Computed values

compound & case & method & remark & result \\
\hline
clean (100) surface of TiN & surface Ti atom (bonded to 5 N, and to Al of the adsorbate; 0.1 Å below the adsorbate-free surface's top heavy atom) beside the adsorbed product of the step AlEt3 → AlEt2* + Et*, surface concentration Γ = 0.86 nm⁻² & PBEsol ΔSCF on r2SCAN+rVV10 geometries & its lab check passed, but had no case like this; its calibration, in a metal, may not carry over; the product may have lower forms & E$_{B}$(Ti 2p3/2) (E$_{F}$ = 0, calibrated to one experimental line) 454.60 eV \\
bare Ti(0001) & surface Ti atom (bonded to H and 9 Ti, and to S of the adsorbate; 0.1 Å below the adsorbate-free surface's top heavy atom) beside reacted EtSH (split into C2H5S (on Ti) and H (on Ti)), coverage 0.84 per nm² & PBEsol ΔSCF on r2SCAN+rVV10 geometries & its lab check passed, but had no case like this; other products may be lower & E$_{B}$(Ti 2p3/2) (E$_{F}$ = 0, calibrated to one experimental line) 453.59 eV; Ti 2p3/2 binding energy shift relative to the substrate peak -0.15 eV \\